First-principles data

With PBE+D3(BJ), we obtain for WMoS2Te2 [No. 6] a DOS within ~0.4 eV of EF of 0.306 states/eV per atom. Calculations on a neutral Ge-on-C antisite in Si2CGe [Pmn21] (32-atom cell) with GFN1-xTB (tight binding) yield a DOS within ~0.4 eV of EF of 0.158 states/eV per atom.